Computed values

Cd2Zn6S5Se3 in P3m1; PET-OMat-S (machine-learned potential); volume per atom: 22.9 A^3/atom
IrO2 in P42/mnm, +2% uniaxial strain along [100]; PET-OMAD-S (machine-learned potential); lowest Γ-point phonon frequency excluding acoustic modes (imaginary reported as negative): 150.7 cm⁻¹
Ge7Si in Cm, +2.25% shear strain between [100] and [010]; GFN1-xTB (tight binding) (remark: without LO-TO splitting); ω_max(Γ): 311 cm⁻¹
rubidium chromium fluoride (RbCrF6) in R-3; HSE06; calculated energy gap: 2.93 eV
mercury zinc selenide (Hg5Zn2Se7) in I-4m2; Stillinger-Weber (force field); Voigt–Reuss–Hill shear modulus: 20.45 GPa; Hill Young's modulus E_H: 54.62 GPa; elastic stiffness constant C11: 89.28 GPa; elastic stiffness constant C12: 34.94 GPa; elastic stiffness constant C13: 43.42 GPa; elastic stiffness constant C33: 75.64 GPa
cobalt aluminum germanide (Co3Al2Ge2) in Immm; PET-OMat-S (machine-learned potential); incompressibility: 146 GPa
Li3SbSe4 in P-43m; rSCAN (remark: doubtful: it includes the strain energy of another functional's geometry); formation energy from the elements: -0.84 eV/atom
Hf3VP4 in P3m1; r2SCAN; formation energy from the elements: -1.26 eV/atom